First-principles data

[rVV10] C8H4Cl2N2 (space group C2/c, No. 15): conduction-band effective mass = 3.59 m_0
[DFT (LDA)] SnBiAs2 (space group R3m): frequency of the lowest Γ-point optical mode (negative values denote imaginary frequencies) = 38.43 1/cm
[DFT (LDA)] Br1 Cl2 Rb1 (space group R-3m, No. 166), -2% biaxial strain in the (0001) plane: mean atomic volume = 26 A^3/atom
[DFT-r2SCAN] Al1 Ge1 Li1 O6 Si1 (space group P2, No. 3), -0.5% biaxial strain in the (010) plane: hole effective mass m_h* harmonically averaged over directions = 2.455 m_0, strain energy per atom = 0.331 meV/atom, ⟨σ_∥⟩ (tension positive) = -0.607 GPa
[rVV10] Se5 Te3 V1 W3 (space group P3m1, No. 156): formation energy per atom = -0.2 eV/atom
[DFT-r2SCAN] Mg5 S1 Se4 Sn1 Te1 (space group Cm, No. 8): conduction-band effective mass = 0.38 m_0
[DFT (LDA)] Ag3 In2 Sn2 (space group I4mm, No. 107), +2% biaxial strain in the (001) plane: electronic DOS in a window of about ±0.2 eV centered on the Fermi energy = 0.339 states/eV per atom
[DFT-PBEsol] Ba2 Pd1 Ru1 Zn1 (space group Imm2, No. 44): formation energy per atom = -0.1 eV/atom